Simulation summary

Formula, Space group, Case, Functional, Remark, "Change in the relaxed work of separation per Ir atom (its segregation energy from the crystal to the new surface, negative if it embrittles) [eV]", Relative change in the relaxed work of separation (from the pure crystal's) [%], Relaxed work of separation (both faces together) [J/m²]
titanium(III) nitride (TiN), Fm-3m, "(100) cleavage through a layer of substitutional Ir on Ti sites, 2.79 Ir/nm² (1 per 4 in-plane primitive cells), charge-neutral cell, cleaved between planes 2.12 Å apart, Ti and N in the outermost layer of both faces", r2SCAN+rVV10 on r2SCAN geometries, not checked against measurements; may depend on the slab's thickness, -1.23, -15.4, 3.03